Simulation summary

r²SCAN run on tetragonal Sr₂TaVO₆ (space group No. 87) finished: crystal density = 6.73 g cm⁻³, formation energy ΔEcp relative to the most competing phases = -31 meV per atom, cohesive energy = 6.54 eV/atom
r²SCAN run on monoclinic Sc₅ZrC₄ (space group No. 12) finished: crystal density = 3.84 g cm⁻³, formation energy ΔEcp relative to the most competing phases = 51 meV per atom, cohesive energy = 6.26 eV/atom, density of states at the Fermi energy = 0.10 per eV per atom
rev-vdW-DF2 run on rhombohedral scandium chloride (space group No. 148) finished: crystal density = 2.45 g cm⁻³, formation energy ΔEcp relative to the most competing phases = -689 meV per atom [expt.: density = 2.39 g/cm³ (D0_5 type)]
r2SCAN+rVV10 run on ThTcBr (space group R-3m) finished: crystal density = 8.18 g cm⁻³, formation energy ΔEcp relative to the most competing phases = -37 meV per atom, cohesive energy = 5.78 eV/atom, density of states at the Fermi energy = 0.62 per eV per atom
rev-vdW-DF2 run on 1T-titanium disulfide (space group No. 164), NM calculation finished: crystal density = 3.30 g cm⁻³, density of states at the Fermi energy = 0.139 per eV per atom [expt.: TiS2 (CdI2 type, P-3m1): density = 3.242 g/cm³ (single crystal, measured density)]
r2SCAN+rVV10 run on Rb2WSe4 (space group Pnma) finished: crystal density = 4.83 g cm⁻³, formation energy ΔEcp relative to the most competing phases = -80 meV per atom, cohesive energy = 3.96 eV/atom
r²SCAN run on ErPdP (space group Pnma) finished: crystal density = 9.67 g cm⁻³, formation energy ΔEcp relative to the most competing phases = -16 meV per atom, density of states at the Fermi energy = 0.02 per eV per atom
r2SCAN+rVV10 run on ZrIn31Sn16S16 (space group P2) finished: crystal density = 5.18 g cm⁻³, formation energy ΔEcp relative to the most competing phases = 119 meV per atom, cohesive energy = 3.30 eV/atom, density of states at the Fermi energy = 0.01 per eV per atom
r2SCAN+rVV10 run on orthorhombic Sc₃Cu₄Ge₄ (space group No. 71) finished: crystal density = 6.59 g cm⁻³, formation energy ΔEcp relative to the most competing phases = -40 meV per atom, cohesive energy = 4.76 eV/atom, density of states at the Fermi energy = 0.19 per eV per atom
r²SCAN run on monoclinic NiVO₄ (space group No. 12) finished: crystal density = 4.39 g cm⁻³, formation energy ΔEcp relative to the most competing phases = 60 meV per atom, cohesive energy = 5.30 eV/atom, density of states at the Fermi energy = 0.26 per eV per atom
r²SCAN run on CuAl2-type Ta₂Ni finished: crystal density = 15.06 g cm⁻³, formation energy ΔEcp relative to the most competing phases = -58 meV per atom, cohesive energy = 7.11 eV/atom, density of states at the Fermi energy = 0.85 per eV per atom
r2SCAN+rVV10 run on tetragonal copper magnesium tin sulfide (space group No. 121) finished: crystal density = 4.06 g cm⁻³, formation energy ΔEcp relative to the most competing phases = 29 meV per atom, cohesive energy = 3.96 eV/atom